[HSE06] AlN, Hᵢ-Zn_{Al} pair, charge -1, spin 1/2, about Cs symmetry, nucleus: Al with 4 N at 1.88 to 1.91 Å and 1 H at 1.96 Å, 1.96 Å from the atom with the most spin, mean of 2 alike (remark: this charge is never the stable one): aluminum-27 nuclear quadrupole coupling eQV_zz/h = -1.96 MHz, asymmetry of the EFG tensor = 0.28, local spin population from Voronoi analysis = 0.004 electrons, s-orbital spin population in the atom's PAW sphere = -0.002 electrons, l = 1 component of the spin population in the atom's PAW sphere = -0.002 electrons, d-orbital spin population in the atom's PAW sphere = 0.007 electrons